Simulation summary

InGaZnO4 quenched into the amorphous state at 3 K ps⁻¹, In atom (neighbours O at 2.05, 2.16, 2.18, 2.27 and 2.32 Å; H at 2.02 Å; nearest metal Ga at 3.06 Å; 2.02 Å from the defect) at interstitial H (charge 0; as H on metal; nearest metals In at 2.0 Å, Ga at 2.1 Å, Ga at 2.7 Å, Ga at 2.7 Å and In at 2.8 Å); HSE06 on r2SCAN geometries (remark: a learned potential made the glass; the structure isn't a minimum in HSE06; this method's Ga and In couplings were 30 to 70% too small in two measured radicals; the isotropic part lacks core polarization; this form is never the stable one in HSE06); ¹¹⁵In Fermi contact hyperfine coupling: -210 MHz; principal ¹¹⁵In hyperfine coupling constant of least magnitude: -173 MHz; principal value of A(¹¹⁵In) with the second-largest magnitude: -227 MHz; largest-magnitude principal value of the ¹¹⁵In hyperfine tensor: -231 MHz